amorphous InGaZnO$_{4}$ generated with a cooling rate of 270 K/ps, In atom (bonded to 5 O at 2.05 to 2.41 Å), pristine, quenched model 8 by r2SCAN meta-GGA (remark: such values missed their lab check, which had only other elements; a learned potential made the glass) -> ¹¹⁵In quadrupole coupling C_Q (eQV_zz/h) -230 MHz, η$_{Q}$ 0.89